Computed values

Crystal; Case; Method; Remark; Initial-state contribution to the O 1s binding energy shift from the average over O atoms in the defect-free film [eV]; Defect-induced initial-state shift in the O 1s binding energy of the same atom [eV]
amorphous InGaZnO4 generated with a cooling rate of 270 K/ps; "O atom (bonded to 1 In, 1 Ga and 1 Zn; 3.05 Å from the defect) at interstitial H (charge -1; as H on metal; nearest metals In at 1.8 Å, In at 1.9 Å, In at 2.6 Å, Zn at 3.2 Å and In at 3.6 Å)"; r²SCAN; "not checked against measurements; a learned potential made the glass; usually not the lowest form at this charge; without the cell's charged background, about 0.2 eV higher per unit of positive charge; with the core hole its sign may differ"; -0.33; 0.06